We ran DFT-r2SCAN on TiVMn2 in P4/mmm and found that its mean Bader charge (Ti) is 1.11 e, its mean Bader charge (V) is 0.59 e and its mean Bader charge (Mn) is -0.85 e.

We ran DFT-r2SCAN on orthorhombic Zn5Pd5Sr2 in Pmmm and found that its mean Bader charge (Sr) is 1.39 e, its mean Bader charge (Pd) is -0.67 e and its mean Bader charge (Zn) is 0.11 e.

We ran DFT-r2SCAN on Heusler AlNi2Sc and found that its mean Bader charge (Sc) is 1.51 e, its mean Bader charge (Ni) is -1.38 e and its mean Bader charge (Al) is 1.24 e.

We ran DFT-r2SCAN on Nb3C2P in P63/mmc and found that its mean Bader charge (Nb) is 1.65 e, its mean Bader charge (C) is -1.84 e and its mean Bader charge (P) is -1.27 e.

We ran DFT-r2SCAN on Pd3Pt2In4 in C2/m and found that its mean Bader charge (Pd) is -0.40 e, its mean Bader charge (Pt) is -0.91 e and its mean Bader charge (In) is 0.75 e.

When triclinic Sn4AlAu5 in P-1 is calculated with DFT-r2SCAN, the mean Bader charge (Au) is -0.94 e, the mean Bader charge (Al) is 1.75 e and the mean Bader charge (Sn) is 0.74 e.

When rhombohedral GaMg2SbO6 in R3 is calculated with DFT-r2SCAN, the mean Bader charge (Mg) is 1.76 e, the mean Bader charge (Ga) is 2.02 e, the mean Bader charge (Sb) is 3.03 e and the mean Bader charge (O) is -1.43 e.

When cubic Rh7Cr in Fm-3m is calculated with DFT-r2SCAN, the mean Bader charge (Cr) is 1.04 e and the mean Bader charge (Rh) is -0.15 e.

We ran DFT-r2SCAN on cubic Fe4HfP12 in Im-3 and found that its mean Bader charge (Hf) is 1.97 e, its mean Bader charge (Fe) is 0.25 e and its mean Bader charge (P) is -0.25 e.

We ran r2SCAN+rVV10 on Tl2MnZr2Te6 in C2/m and found that its mean Bader charge (Tl) is 0.50 e, its mean Bader charge (Mn) is 1.02 e, its mean Bader charge (Zr) is 1.81 e and its mean Bader charge (Te) is -0.94 e.

When CuTa2Te4 in Pm is calculated with DFT-r2SCAN, the mean Bader charge (Cu) is 0.21 e, the mean Bader charge (Ta) is 1.14 e and the mean Bader charge (Te) is -0.62 e.

When orthorhombic VNi3Se2S2 in Cmm2 is calculated with DFT-r2SCAN, the mean Bader charge (Ni) is 0.43 e, the mean Bader charge (V) is 1.35 e, the mean Bader charge (Se) is -0.57 e and the mean Bader charge (S) is -0.75 e.

We ran r2SCAN+rVV10 on orthorhombic Ag2Sr3Sb3 in Cmcm and found that its mean Bader charge (Sr) is 1.39 e, its mean Bader charge (Ag) is -0.40 e and its mean Bader charge (Sb) is -1.12 e.

When tetragonal AgRuP in P4/nmm is calculated with DFT-r2SCAN, the mean Bader charge (Ru) is -0.01 e, the mean Bader charge (Ag) is 0.25 e and the mean Bader charge (P) is -0.24 e.

When NbIn in I4/mmm is calculated with DFT-r2SCAN, the mean Bader charge (Nb) is 0.29 e and the mean Bader charge (In) is -0.29 e.

When tetragonal AgRh2Zr2 in P4/mbm is calculated with DFT-r2SCAN, the mean Bader charge (Zr) is 1.64 e, the mean Bader charge (Rh) is -1.43 e and the mean Bader charge (Ag) is -0.42 e.

We ran DFT-r2SCAN on tetragonal Cu2MgY3 in P4/mmm and found that its mean Bader charge (Y) is 1.35 e, its mean Bader charge (Mg) is -0.60 e and its mean Bader charge (Cu) is -1.73 e.

When orthorhombic CuFr2I5 in Fmmm is calculated with r2SCAN+rVV10, the mean Bader charge (Fr) is 0.83 e, the mean Bader charge (Cu) is 0.38 e and the mean Bader charge (I) is -0.41 e.

When monoclinic Pu3CrRb2O12 in C2/m is calculated with r2SCAN+U, the mean Bader charge (Rb) is 0.92 e, the mean Bader charge (Cr) is 1.98 e, the mean Bader charge (Pu) is 2.72 e and the mean Bader charge (O) is -1.00 e.

When tetragonal Rh4CaSi2 in P4_2/mnm is calculated with DFT-r2SCAN, the mean Bader charge (Ca) is 1.40 e, the mean Bader charge (Rh) is -0.60 e and the mean Bader charge (Si) is 0.51 e.

We ran DFT-r2SCAN on DyCuPb in P63/mmc and found that its mean Bader charge (Dy) is 1.55 e, its mean Bader charge (Cu) is -0.42 e and its mean Bader charge (Pb) is -1.12 e.

We ran DFT-r2SCAN on orthorhombic Al11Mg3 in Immm and found that its mean Bader charge (Mg) is 1.53 e and its mean Bader charge (Al) is -0.42 e.

When Nb5W4Mn in P4/mmm is calculated with DFT-r2SCAN, the mean Bader charge (Nb) is 0.65 e, the mean Bader charge (W) is -0.71 e and the mean Bader charge (Mn) is -0.43 e.

When rhombohedral WTi3C4 in R-3m is calculated with DFT-r2SCAN, the mean Bader charge (Ti) is 1.80 e, the mean Bader charge (W) is 1.75 e and the mean Bader charge (C) is -1.78 e.